| crystal | space group | case | theory | remark | result | experimental value |
|---|---|---|---|---|---|---|
| CuYSn | P63mc | - | AM05 | - | V/N 20.8 Å³ per atom | - |
| ZrNiSi | P4/nmm | - | rMS-RPBEl | - | V/N 15.1 Å³ per atom | - |
| LuRuIn5 | P4/mmm | in the unit cell of LaRuIn5 | DFT (r2SCAN) | - | calculated band gap 0.00 eV | - |
| Mg2SiO4 | Fd-3m | uniaxial strain ∥ [111]: -1.5% | DFT-LDA | - | strain energy Es 2.269 meV/atom; uniaxial tensile stress (negative in compression) -4.944 GPa | - |
| BaSrAu2P2 | Imm2 | - | DFT-LDA | - | ΔHf -0.99 eV atom⁻¹ | - |
| TaCoSi | F-43m | - | DD-RSH-CAM | - | calculated smallest direct gap 1.763 eV | - |
| ordered W0.75Mo0.25Se2 | P-6m2 | under biaxial strain of -1.2% in the (0001) plane | rVV10 | - | strain energy Es 4.015 meV/atom; average in-plane stress (σxx + σyy)/2 (tensile > 0) -2.557 GPa | - |
| Sc2SbAsO6 | R3m | under biaxial strain of -1.6% in the (10-10) plane | DFT-LDA | - | V/N 13.7 Å³ per atom | - |
| H3F2 | P1 | - | TASK | - | calculated band gap 12.44 eV | - |
| HfRhNiCu | Pmmm | under biaxial strain of -1.6% in the (001) plane | PET-OMat-S (machine-learned potential) | - | V/N 13.8 Å³ per atom | - |
| ScAuO2 | R-3m | +3% biaxial strain parallel to (0001), zero out-of-plane strain | DFT (r2SCAN) | - | average distance from each atom to its closest neighbor 2.089 angstrom; shortest Au–X distance (X in the first shell) 2.063 angstrom; d_max from Au to its first coordination shell 2.063 angstrom | - |
| K2PbSeSO8 | R3m | - | r²SCAN+rVV10 | doubtful | CBM effective mass 0.94 m₀ | - |
| AuSnIn2 | Pm | - | HSEsol | doubtful: it relaxed to a cell whose proportions differ from the given one's by over 8% | V/N 24.0 Å³ per atom | - |
| SnS2 | R-3m | uniaxial strain ∥ [1-100]: +1.5% | optB88-vdW | - | calculated band gap 1.24 eV | SnS2 (P-3m1): band gap 2.22 eV (single crystal, n-type, grown by chlorine vapor transport) |
| IrPtCu2Al4 | Cmm2 | - | r²SCAN+SOC | - | V/N 13.5 Å³ per atom | - |
| Ca4GeS5 | I4 | at 2 GPa | DFT (r2SCAN) | without LO-TO splitting | highest Γ-point phonon frequency 271 cm⁻¹ | - |
| Ba2CuO3 | Immm | +0.5% uniaxial strain along [001] | r²SCAN+rVV10 | - | V/N 16.8 Å³ per atom | - |
| CdZn3Te4 | P-4m2 | +1.6% biaxial strain in the (001) plane | DFT (r2SCAN) | - | frequency of the lowest Γ-point optical mode (negative values denote imaginary frequencies) 39.14 cm⁻¹; direction-averaged optical dielectric constant 7.836; direction-averaged n(0) 2.799 | - |
| Ta3W2Cu | P4/mmm | - | hybrid DFT (HSE06) | - | V/N 16.3 Å³ per atom | - |
| Ba3Ca2Bi2O2 | P-4m2 | - | hybrid DFT (HSE06) | - | CBM effective mass 0.20 m₀ | - |
| Li2CaPbBr6 | R3 | - | DFT (PBEsol) | - | directionally averaged hole effective mass (harmonic mean) 1.564 m₀; Voigt–Reuss–Hill shear modulus 9.48 GPa; VRH Young's modulus 24.92 GPa; C11 36.45 GPa; C12 19.27 GPa | - |
| MgHgZnTe3 | P2 | - | AM05 | - | V/N 28.7 Å³ per atom | - |
| KBeP | P-6m2 | - | HLE17 | doubtful | directionally averaged hole effective mass (harmonic mean) 0.522 m₀ | - |
| In3SbTe2 | Immm | at 0.5 GPa | SevenNet-0 (machine-learned potential) | without LO-TO splitting | highest Γ-point phonon frequency 91 cm⁻¹ | - |